Simulation summary

With r2SCAN ΔSCF on r2SCAN+rVV10 geometries, we obtain for a Hf atom (bonded to 4 N, and to N of the surface) of intact adsorbed Hf(NEtMe)4 on clean (100) facet of the cubic polymorph of TaN (distorted structure) (adsorbed at an areal density of 0.65/nm²) (remark: its lab check passed, but had no case like this; the thin slab distorts; the surface is metastable, as it has a lower form; the slab is probably too thin, so it may be 0.4 eV off; its calibration, in a metal, may not carry over; less sure for a transition metal in a compound) a BE(Hf 4f7/2) relative to the Fermi edge with single-line experimental calibration of 15.89 eV.
Calculations on interfacial Zn in the Ir(111)/N-TiN(111) coincidence interface (N-terminated TiN) (ground-state solute site, one solute per 1.02 nm² of interface, lattice-matched at 16:13 surface cells with a 13.9° twist, TiN strained by 0.8% and 0.8%) with DFT-r2SCAN (remark: an idealized interface, with no sites tried inside the TiN) yield a shortest Zn-N distance from the solute of 2.37 angstrom, a shortest Zn-Ir distance from the solute of 2.50 angstrom, a shortest Zn-Ti distance from the solute of 3.02 angstrom, a net Bader charge of the Zn solute of 0.79 e and a Voronoi volume V_V of solute Zn of 14.2 Å³.